{"formula": "MnPt2Ga", "sg": "P4/mmm", "xc": "DFT-r2SCAN", "remark": "not the ground state", "volume [Å³ per atom]": 15}
{"formula": "LiBSe₂", "sg": "I4̄2d", "case": "pressure: 3 GPa", "xc": "SevenNet-0+D3(BJ) (machine-learned potential)", "volume [Å³ per atom]": 16}
{"formula": "VSi", "sg": "P213", "xc": "PET-OMAD-S (machine-learned potential)", "volume [Å³ per atom]": 13}
{"formula": "Mg4Mn4Sn2SiGe", "sg": "Imm2", "xc": "DFT-HSE06", "volume [Å³ per atom]": 20}